DFT results

[GGA-PBE] VO2 (space group Pnma): theoretical density = 2.859 g/cm³, average nearest-neighbor distance ⟨d_NN⟩ = 1.799 angstrom, lattice parameter along the a axis = 5.929 angstrom, b = 3.847 angstrom, c = 8.448 angstrom, shortest distance between vanadium and a neighbouring atom = 1.763 angstrom [lab value: VO2 (P21/c): density = 4.65 g/cm³]
[GGA-PBE] MgAl2O4 (space group Pnma): theoretical density = 3.632 g/cm³, average nearest-neighbor distance ⟨d_NN⟩ = 1.871 angstrom, lattice parameter along the a axis = 9.215 angstrom, b = 5.748 angstrom, c = 4.911 angstrom, average Mg-site bond length (4 nearest neighbors) = 2.004 angstrom [lab value: MgAl2O4 (spinel, Fd-3m): density = 3.55 g/cm³]
[DFT-LDA] PbBi2ZrO6 (space group R3), R3 order with 20% unlike pairs: theoretical density = 8.816 g/cm³, average nearest-neighbor distance ⟨d_NN⟩ = 2.186 angstrom, lattice parameter along the a axis = 5.866 angstrom, c = 30.81 angstrom
[GGA-PBE] Ba2SnTiO6 (space group Pmm2): theoretical density = 6.336 g/cm³, average nearest-neighbor distance ⟨d_NN⟩ = 2.155 angstrom, lattice parameter along the a axis = 4.110 angstrom, b = 8.165 angstrom, c = 4.195 angstrom, average Ba-site bond length (8 nearest neighbors) = 2.893 angstrom
[GGA-PBEsol] Zr3Si3N8 (space group R-3m): theoretical density = 5.144 g/cm³, average nearest-neighbor distance ⟨d_NN⟩ = 1.971 angstrom, lattice parameter along the a axis = 5.879 angstrom, c = 15.21 angstrom, average Si-site bond length (6 nearest neighbors) = 1.949 angstrom
[GGA-PBEsol] La2NiSiO6 (space group P4/mmm): theoretical density = 7.107 g/cm³, average nearest-neighbor distance ⟨d_NN⟩ = 1.969 angstrom, lattice parameter along the a axis = 3.737 angstrom, c = 7.707 angstrom, average Si-site bond length (6 nearest neighbors) = 1.817 angstrom
[GGA-PBE] Li2AgAs (space group Cmcm): theoretical density = 4.546 g/cm³, average nearest-neighbor distance ⟨d_NN⟩ = 2.619 angstrom, lattice parameter along the a axis = 7.686 angstrom, b = 6.820 angstrom, c = 5.481 angstrom, average As-site bond length (10 nearest neighbors) = 2.820 angstrom
[GGA-PBE] GeSiO4 (space group P3), P3 order with 50% unlike pairs: theoretical density = 2.660 g/cm³, average nearest-neighbor distance ⟨d_NN⟩ = 1.664 angstrom, lattice parameter along the a axis = 5.150 angstrom, c = 17.91 angstrom
[DFT-LDA] InGa2AlS6 (space group R3): theoretical density = 4.307 g/cm³, average nearest-neighbor distance ⟨d_NN⟩ = 2.382 angstrom, lattice parameter along the a axis = 6.167 angstrom, c = 16.63 angstrom, mean first-shell distance at the S site = 2.441 angstrom
[GGA-PBEsol] MgZnGe2O6 (space group R3): theoretical density = 5.570 g/cm³, average nearest-neighbor distance ⟨d_NN⟩ = 1.903 angstrom, lattice parameter along the a axis = 4.971 angstrom, c = 13.83 angstrom, average Ge-site bond length (6 nearest neighbors) = 1.913 angstrom
[GGA-PBEsol] Hf2SnO6 (space group I4/mmm): theoretical density = 9.855 g/cm³, average nearest-neighbor distance ⟨d_NN⟩ = 2.182 angstrom, lattice parameter along the a axis = 3.568 angstrom, c = 15.13 angstrom, average Sn-site bond length (8 nearest neighbors) = 2.194 angstrom
[GGA-PBE] Mn2AgZn (space group P4/mmm) (remark: not the ground state): theoretical density = 7.818 g/cm³, average nearest-neighbor distance ⟨d_NN⟩ = 2.698 angstrom, lattice parameter along the a axis = 2.821 angstrom, c = 7.555 angstrom, average Ag-site bond length (14 nearest neighbors) = 2.969 angstrom
[GGA-PBEsol] fluorite-type CoSi2 (space group Fm-3m), (001) biaxial strain, ε = -0.5%: theoretical density = 5.080 g/cm³, average nearest-neighbor distance ⟨d_NN⟩ = 2.303 angstrom, shortest bond length from Co to its first coordination sphere = 2.303 angstrom, maximum distance from Co to its first-shell neighbors = 2.303 angstrom, strain along the (001) plane normal = 0.607 % [lab value: unstrained CoSi2 (cubic, Fm-3m): density = 4.9 g/cm³ (298 K)]
[GGA-PBEsol] BaSrHfTiO6 (space group F-43m), (001) biaxial strain, ε = -0.75%: theoretical density = 7.038 g/cm³, average nearest-neighbor distance ⟨d_NN⟩ = 2.139 angstrom, shortest bond length from Sr to its first coordination sphere = 2.826 angstrom, maximum distance from Sr to its first-shell neighbors = 2.843 angstrom, strain along the (001) plane normal = 0.436 %
[GGA-PBEsol] MnCoNi (space group I4mm) (remark: not the ground state): theoretical density = 8.796 g/cm³, average nearest-neighbor distance ⟨d_NN⟩ = 2.384 angstrom, lattice parameter along the a axis = 2.808 angstrom, c = 8.264 angstrom, average Mn-site bond length (14 nearest neighbors) = 2.569 angstrom
[GGA-PBE] MnPtIn (space group P63/mmc) (remark: doubtful): theoretical density = 11.52 g/cm³
[GGA-PBEsol] Co3Ni (space group P-6m2): theoretical density = 9.443 g/cm³, average nearest-neighbor distance ⟨d_NN⟩ = 2.434 angstrom, lattice parameter along the a axis = 2.454 angstrom, c = 7.940 angstrom, shortest distance between nickel and a neighbouring atom = 2.448 angstrom
[rev-vdW-DF2] CdSnGe2O4 (space group Cm): theoretical density = 6.232 g/cm³, average nearest-neighbor distance ⟨d_NN⟩ = 1.985 angstrom, lattice parameter along the a axis = 4.895 angstrom, b = 4.581 angstrom, c = 10.59 angstrom, lattice parameter β (conventional cell) = 98.83 degrees
[GGA-PBEsol] Sn2CGe (space group P-4m2): theoretical density = 6.177 g/cm³, average nearest-neighbor distance ⟨d_NN⟩ = 2.350 angstrom, lattice parameter along the a axis = 3.906 angstrom, c = 5.674 angstrom, average Sn-site bond length (2 nearest neighbors) = 2.278 angstrom
[GGA-PBEsol] YInGa2O6 (space group R3): theoretical density = 6.301 g/cm³, average nearest-neighbor distance ⟨d_NN⟩ = 2.038 angstrom, lattice parameter along the a axis = 5.347 angstrom, c = 14.03 angstrom, average Y-site bond length (6 nearest neighbors) = 2.264 angstrom
[GGA-PBEsol] HfNbAl6 (space group C2/m): theoretical density = 5.524 g/cm³, average nearest-neighbor distance ⟨d_NN⟩ = 2.720 angstrom, lattice parameter along the a axis = 9.534 angstrom, b = 3.862 angstrom, c = 7.741 angstrom, lattice parameter β (conventional cell) = 114.0 degrees
[GGA-PBE] ZnGeAs2 (space group R3m): theoretical density = 5.044 g/cm³, average nearest-neighbor distance ⟨d_NN⟩ = 2.457 angstrom, lattice parameter along the a axis = 4.075 angstrom, c = 19.77 angstrom, shortest distance between zinc and a neighbouring atom = 2.417 angstrom [lab value: ZnGeAs2 (I-42d): density = 5.26 g/cm³ (298 K, pycnometry)]
[GGA-PBEsol] VTaTe4 (space group P2/m): theoretical density = 8.152 g/cm³, average nearest-neighbor distance ⟨d_NN⟩ = 2.713 angstrom, lattice parameter along the a axis = 6.286 angstrom, b = 3.619 angstrom, c = 6.647 angstrom, lattice parameter β (conventional cell) = 90.01 degrees
[GGA-PBE] marcasite FeTe2 (space group Pnnm): theoretical density = 8.105 g/cm³, average nearest-neighbor distance ⟨d_NN⟩ = 2.554 angstrom, lattice parameter along the a axis = 5.245 angstrom, b = 6.247 angstrom, c = 3.890 angstrom, average Te-site bond length (4 nearest neighbors) = 2.657 angstrom [lab value: density = 8.094 g/cm³ (frohbergite, X-ray), a = 5.26 Å (ε, oP6, on the paper's own axes)]